Calculated properties

Calculations on an ordered monolayer of the thiol C10H5F17S (R-SH → RS* + H*, R = 1H,1H,2H,2H-perfluorodecyl, H* on a surface anion) on bare tetragonal SrTiO3(001), TiO2-ended (areal density 2.2 nm⁻², 2-molecule supercell) with rev-vdW-DF2 (remark: not checked against measurements) yield a reaction energy per molecule (from the uncoated surface and the gas, negative if favourable) of -1.75 eV and a reaction energy per area (from the uncoated surface and the gas, negative if favourable) of -3.9 eV/nm².

With rev-vdW-DF2, we obtain for an ordered monolayer of the thiol C7H8S (R-SH → RS* + H*, R = benzyl, H* on a surface anion) on clean rutile SnO₂(110) slab (areal density 3.11 nm⁻², 2-molecule supercell) (remark: not checked against measurements; sensitive to the slab's thickness) a reaction energy per molecule (from the uncoated surface and the gas, negative if favourable) of -2.13 eV and a reaction energy per area (from the uncoated surface and the gas, negative if favourable) of -6.6 eV/nm².

Calculations on an ordered monolayer of the sulfonic acid C6H6O3S (R-SO3H → RSO3* + ½ H2, R = phenyl) on bare Co(0001) surface (areal density 3.17 nm⁻², 1-molecule supercell) with optB88-vdW on rev-vdW-DF2 geometries (remark: not checked against measurements) yield a reaction energy per molecule (from the uncoated surface and the gas, negative if favourable) of -1.84 eV.

Calculations on an ordered monolayer of the silanetriol C6H3F5O3Si (O-H* + R-Si(OH)3 → O-Si(OH)2R* + H2O, R = pentafluorophenyl) on hydroxylated α-quartz SiO₂(0001) (9.7 geminal silanols/nm²) (areal density 3.25 nm⁻², 2-molecule supercell) with BEEF-vdW on rev-vdW-DF2 geometries (remark: not checked against measurements; the silanes aren't cross-linked; includes a rearrangement of the surface) yield a reaction energy per molecule (from the uncoated surface and the gas, negative if favourable) of -0.34 eV.